DFT results

Task: estimate the DFT (PBEsol) result for MnCo4Ga5 (space group P4/mmm).
Answer: net magnetization 0.2 μB per atom

Q: What does DFT (PBEsol) give for VCoGe2 (space group P4/nmm)?
A: The E_form is -0.2 eV atom⁻¹.

Q: What does SOGGA11 give for InSbSeTe2 (space group R3m) (remark: doubtful: it includes the strain energy of another functional's geometry)?
A: The ΔE relative to the R-3m ordered structure (33% unlike pairs) is 0.329 meV atom⁻¹.

Q: What does optB88-vdW give for ordered Zr1.5Ti0.5CSn (space group P3m1)?
A: The atomic volume is 17 A^3/atom.

Task: estimate the r2SCAN meta-GGA result for USb2 (space group P4/nmm) (uniaxially strained by +1% along [100]).
Answer: net magnetization 0.0 μB per atom

Task: estimate the DFT (PBEsol) result for Rh (+2% biaxial strain in (110), no Poisson relaxation).
Answer: average DOS within approximately ±0.2 eV of the Fermi level 1.399 states/eV per atom, ⟨v_F⟩ 5.767 10⁵ m/s, E_strained − E_unstrained 22.99 meV atom⁻¹ and average in-plane stress (tensile positive) 12.82 GPa

Q: What does r2SCAN+rVV10 give for LiHgPS4 (space group I-4)?
A: The E_form is -0.6 eV atom⁻¹.

Q: What does DFT (PBEsol) give for Ba2OSe (space group P4/nmm)?
A: The atomic volume is 29 A^3/atom.

Q: What does r2SCAN+D3(BJ) give for TaWSSe3 (space group P-3m1) (external pressure of 8 GPa)?
A: The atomic volume is 18 A^3/atom.

Task: estimate the rMS-RPBEl result for Fe3CoPtNi7 (space group Pmmm).
Answer: average DOS within approximately ±0.4 eV of the Fermi level 0.634 states/eV per atom, electron spin polarization in an energy window around E_F -50.17 % and maximum spin magnetic moment on a single atom 3.039 μ_B

Task: estimate the AM05 result for Mg2CdAs2O8 (space group P-1).
Answer: electron effective mass 0.38 m₀

Task: estimate the rVV10 result for 2H-NbS2 (space group P6_3/mmc) (initial structure trigonal prismatic 2H).
Answer: average DOS within approximately ±0.2 eV of the Fermi level 0.961 states/eV per atom, Voigt–Reuss–Hill shear modulus 20.47 GPa, isotropic Young's modulus in the Voigt–Reuss–Hill (VRH) scheme 54.24 GPa, elastic modulus C11 163.6 GPa, elastic modulus C12 63.40 GPa and elastic modulus C13 12.82 GPa

Task: estimate the LDA (VWN) result for Sc2SnGeO5 (space group P3m1) (remark: doubtful: the gap is so narrow that the bands may be crossed or inverted).
Answer: calculated direct gap E_g,dir 0.153 eV

Task: estimate the DFT-LDA result for V11Mo (space group Immm).
Answer: average DOS within approximately ±0.4 eV of the Fermi level 1.534 states/eV per atom

Q: What does DFT (PBEsol) give for hexagonal CdSe (uniaxially strained by -2.4% along [1-100])?
A: The direction-averaged hole mass m_h (harmonic mean) is 0.157 m₀, the E_strained − E_unstrained is 2.109 meV atom⁻¹ and the stress along the uniaxial loading direction (positive for tension) is -0.972 GPa.
Experimentally, unstrained CdSe (P63mc) has a hole mass of 0.6 m_e.

Q: What does SevenNet-l3i5 (machine-learned potential) give for LuVAsO (space group Pmma)?
A: The bulk modulus B_0 is 105 GPa.

Q: What does MS2 give for AuPbSb (space group F-43m) (at the lattice parameters of AuSnSb)?
A: The average DOS within approximately ±0.2 eV of the Fermi level is 0.289 states/eV per atom and the ⟨v_F⟩ is 7.359 10⁵ m/s.

Q: What does DFT (PBEsol) give for Pd3Pt9Al4 (space group Amm2)?
A: The average DOS within approximately ±0.4 eV of the Fermi level is 0.572 states/eV per atom.

Q: What does SevenNet-0 (machine-learned potential) give for TiNi3Ge2 (space group P6_3/mmc)?
A: The bulk modulus B_0 is 163 GPa.

Q: What does revTPSS give for Ag3Zn2F7 (space group I4/mmm) (remark: doubtful: it includes the strain energy of another functional's geometry)?
A: The E_form is -1.5 eV atom⁻¹.

Task: estimate the DFT-LDA result for Ba2SnO4 (space group Fddd) (remark: doubtful).
Answer: direction-averaged hole mass m_h (harmonic mean) 1.868 m₀

Q: What does HSE06 hybrid DFT give for MoO3-II (space group P2_1/m) (biaxially strained by -1% in the (001) plane)?
A: The threshold energy for strong absorption (10 per micrometer) is 4.232 eV, the reflectivity R(λ = 589 nm) is 17.51 %, the index of refraction n for 589 nm light is 2.439, the k at 589 nm is 0.000, the index of refraction n for 193 nm light is 1.891 and the k at 193 nm is 1.770.
Experimentally, unstrained MoO3 (Pnma) has a refractive index of 2.3.

Q: What does HSE06 hybrid DFT give for CaCdMo2O8 (space group I-4) (remark: doubtful)?
A: The direction-averaged hole mass m_h (harmonic mean) is 2.167 m₀.

Task: estimate the r2SCAN meta-GGA result for ordered Sc0.6In0.2Ga0.2N (space group Imm2) (biaxially strained by -1.5% in the (001) plane).
Answer: atomic volume 11 A^3/atom

Task: estimate the PBEsol+D3(BJ) result for Li2HgSiSe4 (space group Aem2).
Answer: electron effective mass 0.22 m₀

Q: What does r2SCAN meta-GGA give for YWP3 (space group Cmcm)?
A: The density is 4.340 g/cm3, the mean nearest-neighbour distance is 2.407 Å, the a is 7.098 Å, the b-axis length is 18.58 Å, the c-axis length is 4.244 Å and the mean first-shell distance ⟨R⟩ for the P site is 2.355 Å.

Q: What does MGGAC give for HgZn4S3Se2 (space group I-4m2)?
A: The direction-averaged hole mass m_h (harmonic mean) is 0.475 m₀.

Q: What does PET-OMat-S (machine-learned potential) give for NaInMoF6 (space group P312) (at the lattice parameters of NaInTiF6)?
A: The Voigt–Reuss–Hill shear modulus is 9.43 GPa, the isotropic Young's modulus in the Voigt–Reuss–Hill (VRH) scheme is 25.26 GPa, the elastic modulus C11 is 47.35 GPa, the elastic modulus C12 is 27.53 GPa, the elastic modulus C13 is 19.53 GPa and the elastic modulus C33 is 26.03 GPa.

Task: estimate the PBEsol+SOC result for CrV2ZnN (space group P4/mmm) (at the lattice parameters of CrFe2ZnN).
Answer: average DOS within approximately ±0.2 eV of the Fermi level 1.231 states/eV per atom and maximum spin magnetic moment on a single atom 0.044 μ_B

Task: estimate the DFT-LDA result for GaIn5As3Sb3 (space group Pmm2) (uniaxially strained by +3.6% along [100]) (remark: doubtful: the gap is so narrow that the bands may be crossed or inverted).
Answer: calculated direct gap E_g,dir 0.060 eV

Q: What does PET-MAD-S 1.6 (machine-learned potential) give for CuTlSeS (space group P-4)?
A: The Voigt–Reuss–Hill shear modulus is 20.76 GPa, the isotropic Young's modulus in the Voigt–Reuss–Hill (VRH) scheme is 56.01 GPa, the elastic modulus C11 is 76.45 GPa, the elastic modulus C12 is 54.64 GPa, the elastic modulus C13 is 54.35 GPa and the elastic modulus C33 is 76.10 GPa.

Q: What does PBEsol+SOC give for Fe4CoSn2 (space group R-3m) (external pressure of 12 GPa)?
A: The average DOS within approximately ±0.2 eV of the Fermi level is 0.670 states/eV per atom, the maximum spin magnetic moment on a single atom is 2.452 μ_B and the largest single-atom μ_orb (magnitude) is 0.060 μ_B.